DFT results

rVV10 gives a two-dimensional structure of Mo1 S3 Se1 W1 (Pmn21, no. 31) (2L) (remark: doubtful) an electron affinity χ of 4.8 eV. GGA-PBEsol predicts that a (100) film of K2NaScF6 (about 12 Å thick, with Br for the outermost F) has an electron affinity χ of 3.4 eV. HSEsol gives the (0 1 0) Hg2 Te5 Zn3 surface (Cm, no. 8) (8.8 Å slab) an electron affinity χ of 3.7 eV. LDA gives the (1 0 0) Bi1 Ca4 I1 Te2 surface (I4/mmm, no. 139) (9.5 Å slab) an electron affinity χ of 3.2 eV. HSE06 gives the (0 1 0) barium trisulfide surface (Aea2, no. 41) (8.6 Å slab) an electron affinity χ of 2.8 eV. TASK gives the (0 0 1) magnesium monosulfide surface (P42/mnm, no. 136) (10.2 Å slab) an electron affinity χ of 0.7 eV. r²SCAN+D3(BJ) gives the (1 0 0) Ga2 Ge1 Mg1 O6 surface (C2/c, no. 15) (8.3 Å slab) an electron affinity χ of 4.5 eV. TASK gives a (100)-oriented film of barium aluminum sulfide (film thickness ~8 Å, plane indexed on the ordered lattice, Te replacing the outermost S atoms) an electron affinity χ of 2.1 eV. HSE06+D3 gives a two-dimensional structure of nickel phosphorus triselenide (R-3, no. 148) (1L) (remark: not the ground state) an electron affinity χ of 4.0 eV. r²SCAN predicts that the (0 1 0) Cu1 In1 S3 Sr1 surface (P21/m, no. 11) (7.8 Å slab) has an electron affinity χ of 3.1 eV. r²SCAN+rVV10 gives a two-dimensional structure of nickelous chloride (P63mc, no. 186) (3L) an electron affinity χ of 5.0 eV. AM05 gives the (1 0 0) Au1 Li1 S2 surface (C2/m, no. 12) (10.1 Å slab) an electron affinity χ of 5.4 eV. TASK gives the (0 0 1) Al2 K1 Nb1 O6 surface (C2/c, no. 15) (11.3 Å slab) an electron affinity χ of 2.3 eV. GGA-PBEsol gives the (1 1 0) O6 Sn1 Ta2 surface (C2/m, no. 12) (3.5 Å slab) (remark: doubtful: the cell's symmetry or starting geometry may have kept it from a lower structure) an electron affinity χ of 3.9 eV. WC gives the (11-20) surface of CsMnVCl6 (P312) (9.5 Å film) an electron affinity χ of 5.3 eV. HSE12 predicts that a two-dimensional structure of Pt3 Se10 Ti2 (C2/m, no. 12) (2L) has an electron affinity χ of 4.7 eV. r²SCAN+D3(BJ)-ATM predicts that the (0 0 1) Ca1 O2 Zn1 surface (Pnma, no. 62) (10.7 Å slab) has an electron affinity χ of 3.8 eV. mBEEF predicts that a two-dimensional structure of Sb1 Se2 has an electron affinity χ of 4.1 eV. GGA-PBEsol gives a (11-20) film of LiSn3BiTe5 (about 9 Å thick (on the ordered crystal's own axes), with Pb for the outermost Sn) an electron affinity χ of 3.9 eV. HSE06+D3 gives a sheet of MgBi2Te4 (R-3m) (2 layers) an electron affinity χ of 3.9 eV. HSE06 gives the (11-20) Al2 B1 Ga1 P4 surface (P3m1, no. 156) (9.2 Å slab) an electron affinity χ of 3.7 eV. r²SCAN+D3(BJ) predicts that the (0 1 0) Ga2 P1 Sb1 surface (Cm, no. 8) (10.2 Å slab) has an electron affinity χ of 4.1 eV. PBEsol+D3(BJ) predicts that a two-dimensional structure of Al1 P1 S1 Si1 (P3m1, no. 156) (1L) (remark: doubtful) has an electron affinity χ of 4.1 eV. HSE12 gives a (010) film of BeHg4Te5 (about 9 Å thick (on the ordered crystal's own axes)) an electron affinity χ of 3.7 eV.